DFT results

Within rev-vdW-DF2, an ordered monolayer of the phosphonic acid C8H19O3P (R-PO(OH)2 → RPO3H* + H*, R = octyl, H* on a surface anion) on bare tetragonal SrTiO3(001), SrO-ended (molecular coverage 2.2 nm⁻², 2 per periodic cell) (remark: this kind of calculation missed its lab check; protons moved, so the layer isn't quite the equation's product; includes a rearrangement of the surface) is found to have an adlayer thickness from the outermost atom of the uncoated surface to that of the adsorbates, disregarding hydrogen of 6.3 Å.

Within rev-vdW-DF2, an ordered monolayer of the carboxylic acid C12H24O2 (R-COOH → RCOO* + H*, R = undecyl, H* on a surface anion) on uncovered (110) surface of TiO2 with the rutile structure (molecular coverage 5.23 nm⁻², 2 per periodic cell) (remark: this kind of calculation missed its lab check; sensitive to the slab's thickness; not every molecule is bonded to the surface; protons moved, so the layer isn't quite the equation's product) is found to have an adlayer thickness from the outermost atom of the uncoated surface to that of the adsorbates, disregarding hydrogen of 15.0 Å.